Calculated properties

sphalerite-type cadmium(II) telluride, Ge-for-Te substitution by HSE06 hybrid DFT -> nearest-neighbour distance d_NN of Ge (neighbour: Te), charge +4 2.78 angstrom, off-center distance of the Ge dopant, charge state +4 2.64 angstrom, nearest-neighbour distance d_NN of Ge (neighbour: Cd), charge +2 2.51 angstrom, off-center distance of the Ge dopant, charge state +2 2.00 angstrom, nearest-neighbour distance d_NN of Ge (neighbour: Cd), charge 0 2.60 angstrom, off-center distance of the Ge dopant, charge state 0 0.80 angstrom